compound & system & functional & remark & log10 uptake-rate ratio, Cu(111) over SiOCH, at 150 °C (lower bound) & log10 uptake-rate ratio, Cu(111) over SiOCH, at 250 °C (lower bound) & log10 uptake-rate ratio, Cu(111) over SiOCH, at 350 °C (lower bound) & upper bound on log10 of the uptake-rate ratio, Cu(111) to SiOCH, at 150 °C & upper bound on log10 of the uptake-rate ratio, Cu(111) to SiOCH, at 250 °C & upper bound on log10 of the uptake-rate ratio, Cu(111) to SiOCH, at 350 °C \\
\hline
bare Cu(111) versus methylated amorphous SiO2 (a model of SiOCH), with 2.8 Si-CH3 and 1.4 OH per nm² & initial uptake of (cyclopentadienyl)trimethoxohafnium with no inhibitor, precursor at 10 Pa & transition-state theory on optB88-vdW//r2SCAN+rVV10 (no better than guessing on published processes) & r2SCAN+rVV10 missed its lab check on sticking probabilities; first steps on ideal surfaces, not a film's selectivity; one patch of a glass that a learned potential made; the limits are for a further step that takes 1 s or no time; the slab may have a lower form; this approach missed its lab check on selectivity & -6.0 & -8.6 & -9.9 & -4.4 & -5.0 & -4.9 \\